| formula | space group | theory | remark | hole effective mass (harmonic mean over directions) [m_e] |
|---|---|---|---|---|
| F2MnO6S2 | P-3 | rVV10 | doubtful | 6.568 |